Simulation summary

compound  theory  remark  activation enthalpy at 298 K (one step) [kJ/mol]  activation entropy at 298 K and 1 bar (one step) [J/(mol K)]
gas-phase reaction Ti(NEtMe)4 → TiH(NEtMe)3 + MeN=CHMe  PBE0-D3(BJ)  not checked against measurements  187.4  -32